crystal  symmetry  case  functional  remark  result
amorphous GaZnO_x (Ga/Zn = 1/1)  -  Ga atom (bonded to 4 O; 2.85 Å from the defect) at interstitial H (charge -1; as a hydroxyl; nearest metals Ga at 2.4 Å, Ga at 2.5 Å, Zn at 2.5 Å, Ga at 2.7 Å and Ga at 2.9 Å)  r2SCAN  such values missed their lab check; a learned potential made the glass; metals trap two of the electrons, and in HSE06 such forms are almost never as stable as charge +1; includes a lasting rearrangement of the glass  quadrupole interaction constant C_Q of the ⁷¹Ga nucleus 15.7 MHz; quadrupole asymmetry parameter η 0.17
Al_Mo defect at a depth of 0.1 Å in Mo/Si-terminated tetragonal MoSi<sub>2</sub>(110)  -  -  r²SCAN+rVV10 on rescaled rev-vdW-DF2 geometries  the same calculation in rev-vdW-DF2 missed its lab check on pure metals  E<sub>f</sub>(Al_Mo) with respect to solid Al and Mo 0.87 eV; segregation energy relative to the equivalent site 4.6 Å below the surface (negative if this site is favored) -2.64 eV
hafnon (hafnium silicate)  -  ruthenium at an interstitial site  r2SCAN  -  ruthenium Bader net charge at a total defect charge of +4 1.74 e; ruthenium Bader net charge at a total defect charge of +3 1.40 e; ruthenium Bader net charge at a total defect charge of +2 1.02 e; ruthenium Bader net charge at a total defect charge of +1 0.57 e; ruthenium Bader net charge at a total defect charge of 0 0.01 e; ruthenium Bader net charge at a total defect charge of -2 -0.96 e
a 3-layer stack of GaSe in AbbA BccB AbbA stacking  -  sites lettered from the bottom, anions in capitals  r²SCAN+rVV10  -  lattice constant set equal to that of the freestanding monolayer 3.751 angstrom
gaseous Mo(C6H6)(CO)2⁺  -  doublet, cation of: (benzene)dicarbonylmolybdenum  ωB97X-D3(BJ)  -  min. Mo-C distance (centre to ligand) 2.070 angstrom; maximum Mo–C distance (central atom to ligand) 2.332 angstrom; C-Mo-C bond angle 99 °; C-Mo-C6H6 angle 127 degrees
a-InGaZnO<sub>4</sub> at a low density of 5.53 g/cm³  -  O atom (bonded to 1 In and 2 Ga; 3.08 Å from the defect) at interstitial H (charge +1; as a hydroxyl; nearest metals In at 2.6 Å, In at 2.6 Å, In at 2.7 Å, Ga at 2.8 Å and Ga at 2.8 Å)  LAK on r²SCAN geometries  such values missed their lab check; a learned potential made the glass; includes a lasting rearrangement of the glass  ¹⁷O quadrupole coupling C_Q (eQV_zz/h) 5.14 MHz
short-circuited Al/BaTiO<sub>3</sub>/Al heterostructure (tetragonal P4mm film, all layers (001)-oriented)  -  17 cation planes thick, ending in TiO2, fcc Al strained to fit the film, abrupt single-domain model, at the interface that the polarization points away from  r²SCAN+rVV10  not checked against measurements  density of atomic contacts across the interface between film-side O and electrode-side Al 12.7 per nm²; shortest O(film)–Al(electrode) distance 1.87 angstrom; average length of interfacial contacts between O atoms of the film and Al atoms of the electrode 1.87 angstrom; density of atomic contacts across the interface between film-side Ti and electrode-side Al 25.4 per nm²; shortest Ti(film)–Al(electrode) distance 2.89 angstrom; average length of interfacial contacts between Ti atoms of the film and Al atoms of the electrode 2.89 angstrom
an isolated pair of neutral B and K atoms  -  lowest electronic state found, head-on collision, by centre-of-mass energy  scalar-relativistic ωB97M-V  not checked against measurements  distance of closest approach r<sub>0</sub> at E = 1000 eV 0.2993 angstrom; distance of closest approach r<sub>0</sub> at E = 3000 eV 0.1717 angstrom
amorphous GaZnO_x (Ga/Zn = 1/2)  -  O atom (neighbours Ga at 1.82 Å (which has 3 O), Zn at 1.96 Å (5 O), Zn at 2.04 Å (4 O); 3.03 Å from the defect) at an O vacancy (charge +1; the missing O was bonded to 1 Ga and 2 Zn; nearest metals Zn at 1.4 Å, Ga at 1.8 Å, Zn at 3.0 Å, Zn at 3.3 Å and Ga at 3.4 Å)  r2SCAN  a learned potential made the glass; this form is never the stable one in HSE06  s-orbital spin population in the atom's PAW sphere 0.004 electrons; l = 1 projected spin population in the atom's PAW augmentation sphere 0.055 electrons
isolated slab with 6 metal-atom layers built from bulk P21/c HfO<sub>2</sub> in the (-111) orientation  -  clean film with 1 Mg on the Hf sublattice and 1 O vacancy per cell (A = 44 Å²), Mg in the cation layer nearest the vacuum  r²SCAN on r²SCAN+rVV10 geometries  the same calculation in r2SCAN+rVV10 missed its lab check  segregation energy from the film's middle (negative if favorable) -1.773 eV per Mg
N_i (intralayer) in free-standing monolayer 2H-MoSe<sub>2</sub>  -  -  HSE06  the same atoms are lower as another defect; such sites, shapes and spins missed their lab check  total spin magnetization for charge state +1 0.0 Bohr magnetons; d<sub>NN</sub>(N–Mo), q = +1 2.03 angstrom; Bader charge on N (q = +1) -0.99 e; total spin magnetization for charge state 0 1 Bohr magnetons; d<sub>NN</sub>(N–Mo), q = 0 2.00 angstrom; Bader charge on N (q = 0) -1.07 e
bare monoclinic ZrO2(-111)  -  surface O atom (bonded to 2 Zr, and to Mo of the adsorbate; 0.2 Å above the adsorbate-free surface's top heavy atom) beside the adsorbed product of the step MoO2Cl2 → MoO2Cl* + Cl*, coverage 0.75 per nm²  r²SCAN+rVV10  the product may have lower forms  shortest O-Zr bond distance 2.31 angstrom; largest bond length d(O–Zr) 2.43 angstrom; O–Mo(ads) bond length 1.84 angstrom
the gas-phase reaction ZrCp2Me2 + H2O → ZrCpMe2(OH) + CpH  -  -  ωB97M(2)//PBE0-D3(BJ)  not checked against measurements  enthalpy of reaction at 298 K 48.1 kJ/mol
a-Si<sub>3</sub>N<sub>4</sub> surface bearing 4.3 NH<sub>2</sub> groups and 4.3 NH groups per nm²  -  reaction N-H* + MoCp2H2 → N-MoH2(C5H5)* + CpH (MoCp2H2 = bis(cyclopentadienyl)dihydridomolybdenum) at a full inhibitor layer of acetylacetone (enol) (bound by Hacac + NH2* → C5H7O2* + NH3; 3.4 per nm²), simulation cell cross-section 1.16 nm²  optB88-vdW//r²SCAN+rVV10  not checked against measurements; a structure isn't fully relaxed; from a constrained structure, not a true saddle; its edge-sharing tetrahedra may be unusually reactive; one patch of a glass that a learned potential made; the slab has a lower form  ΔE‡ relative to the separated reactants 7.01 eV; activation barrier relative to the adsorbed state 7.83 eV; change in transition-state energy due to the inhibitor (inhibited − uninhibited, most favorable site on each) 5.89 eV
the reaction SiClOH* → SiOH* + Cl* on Ru/Si-terminated CsCl-type RuSi(110)  -  -  rev-vdW-DF2  -  transition-state Si–Cl bond length for the bond being broken 2.53 angstrom; imaginary frequency of the transition state (magnitude, rigid slab) 94 cm⁻¹; net atomic Bader charges summed over the adsorbate in the transition state 0.05 e; ZPE correction to the forward barrier -0.02 eV
Rh(C<sub>2</sub>H<sub>4</sub>)/Rh(211)  -  -  rev-vdW-DF2  this method missed its lab check  energy of formation from Rh(s), CH<sub>4</sub>(g) and H<sub>2</sub>(g) 1.18 eV
OH-terminated amorphous HfO<sub>2</sub> (6.7 OH nm⁻²)  -  reaction Hf(NMe2)4 → HfC8H24N4(H)* (in which the surface's O-H bond parts, with what it took from the surface in brackets; Hf(NMe2)4 = tetrakis(dimethylamido)hafnium) at a full inhibitor layer of trimethoxy(phenyl)silane (bound by SiPh(OMe)3 + H* → SiC8H11O2* + CH4O; 2.5 per nm²), less one molecule per cell,, simulation cell cross-section 1.19 nm²  ωB97M-V//r²SCAN+rVV10  not checked against measurements; one patch of a glass that a learned potential made; the reference layer relaxed to a lower form  ΔE‡ relative to the separated reactants -0.56 eV; activation barrier relative to the adsorbed state 0.55 eV; change in transition-state energy due to the inhibitor (inhibited − uninhibited, most favorable site on each) 2.09 eV
gaseous Si(NMe2)3(OH)  -  -  PBE0-D3(BJ)  -  Si-N bond length (central atom to ligand) 1.712 angstrom; Si-O bond length (central atom to ligand) 1.655 angstrom; intrinsic atomic orbital partial charge on the central silicon 1.57 e; Bader charge of the central Si atom 3.18 e
gaseous ZnEtCl  -  name: chloro(ethyl)zinc  B2GP-PLYP-D3(BJ)//ωB97X-D3(BJ)  not checked against measurements  IP_ad 9.52 eV; AEA 0.17 eV; anion vertical detachment energy 1.18 eV
CH<sub>3</sub>CH<sub>2</sub>CH<sub>2</sub>CH<sub>3</sub>(ads) → CH<sub>3</sub>CH<sub>2</sub>CH<sub>2</sub>CH<sub>2</sub>(ads) + H(ads) on the Ru(10-15) surface  -  -  rev-vdW-DF2  this method missed its lab check  activation barrier relative to the adsorbed reactant 0.46 eV; apparent activation energy relative to the gas-phase reactant -0.34 eV
unsupported (110) nanosheet comprising 6 cationic layers of t-Hf<sub>0.5</sub>Zr<sub>0.5</sub>O<sub>2</sub> (P42/nmc)  -  planes indexed in a 3.6 × 3.6 × 5.2 Å lattice, alternating hafnium and zirconium planes, NH replacing oxygen at 2 site(s) per 26 Å² on each face  one-shot HSE06 on r²SCAN+rVV10 orbitals and geometries  not checked against measurements; it may have no barrier to the lower form; only metastable  surface energy γ (mean of both faces, relative to the crystal and free NH3 and H2O at 0 K) 2.79 J/m2; excess energy over the bulk monoclinic (P21/c) polymorph and free NH<sub>3</sub> and H<sub>2</sub>O molecules at 0 K 887.0 meV per cation; ΔE per O → NH substitution vs. the bare slab (NH<sub>3</sub> in, H<sub>2</sub>O out, negative if favorable) 0.800 eV
Li<sub>2</sub>PtIn  No. 216  -  r²SCAN + SOC  not checked against measurements  G/A (ballistic) across (001) 0.793 ×10¹⁵ S/m²; G/A (ballistic) across (110) 0.760 ×10¹⁵ S/m²; G/A (ballistic) across (111) 0.769 ×10¹⁵ S/m²; mean ballistic G/A, averaged over all planes 0.773 ×10¹⁵ S/m²
aluminum nitride  -  oxygen replacing nitrogen neighboring oxygen replacing nitrogen, charge -2, atom: Al with 1 O at 1.72 Å, 2 N at 1.90 to 1.91 Å and 1 Al at 2.53 Å, 1.7 Å from the defect  r2SCAN  leaves out electrons in basins with no nucleus  net Bader charge on Al in the ground state 1.97 e; Bader charge difference Δq of Al (defective minus pristine crystal) -0.43 e
ferroelectric LiNbO3  R3c  Ta on Nb's site, with the pure elements as reservoirs  HSE06  a hybrid suits this metal reservoir poorly; not checked against measurements  defect formation energy at mid-gap -0.70 eV; thermodynamically stable charge state at E<sub>F</sub> = E<sub>VBM</sub> + E<sub>g</sub>/2 0.00 e; energy of formation for net charge +4 with the electron chemical potential at the VBM -5.33 eV; energy of formation for net charge 0 with the electron chemical potential at the VBM -0.70 eV